- BaRu2Sb2 (space group I4/mmm): DFT (PBEsol) mass density 8.26 g/cm^3, DOS at the Fermi level 0.33 per eV per atom
- LiBH4 (space group F-43m): r2SCAN meta-GGA mass density 0.73 g/cm^3, energy relative to the most stable decomposition products 64 meV per atom, atomization energy per atom 3.16 eV per atom; vs experiment: LiBH4 (orthorhombic, Pnma): density = 0.66 g/cm³
- Ti6PbSb (space group Pm-3): r2SCAN meta-GGA net spin moment 0.74 Bohr magnetons per atom
- montroydite (mercury monoxide) (space group Pnma): rev-vdW-DF2 mass density 10.61 g/cm^3; vs experiment: density = 11.14 g/cm³ (298 K)
- MnOsB4 (space group P-6m2): time-dependent LDA energy loss at the strongest EEL peak by time-dependent density functional theory 27.7 eV
- AgIr2S4 (space group P2/m): r2SCAN meta-GGA mass density 6.65 g/cm^3, energy relative to the most stable decomposition products 116 meV per atom, atomization energy per atom 4.47 eV per atom, DOS at the Fermi level 0.64 per eV per atom
- cobalt phosphosulphide (CoPS) (space group Pca2_1): r2SCAN meta-GGA cell volume per atom 13.2 Å^3/atom
- Cs2PtSb2 (space group Cmcm): r2SCAN+rVV10 computed Kane energy at the minimum direct band gap 0.21 eV, computed offset of the absorption edge above E_g 0.09 eV